DFT results

Co$_{5}$B$_{2}$ in Cmmm, #65; PBEsol+DMFT; largest lasting moment of a d shell in the paramagnet: 0.703 μB; largest instantaneous moment of a d shell: 1.600 μB; mass enhancement of the quasiparticles: 1.893